PET-OMat-S (machine-learned potential) run on TlIrS2 (P63/mmc) finished: compression modulus = 56 GPa
PET-OMat-S+D3(BJ) (machine-learned potential) run on Al3Se2S (P3m1), at 3 GPa finished: compression modulus = 56 GPa
DFT-PBEsol run on orthorhombic ordered AlP₀.₂As₀.₆Sb₀.₂ (No. 44), on the lattice of Ga5PAs3Sb finished: compression modulus = 74 GPa
DFT (r2SCAN) run on trigonal Cl1 Cs1 Ge1 O6 (No. 149) finished: compression modulus = 70 GPa